GGA-PBEsol gives tetragonal CaNi2Sn2O7 (calcium nickel tin oxide) in I4/mmm (remark: not the ground state; without LO-TO splitting) a highest zone-center phonon frequency of 824 cm-1.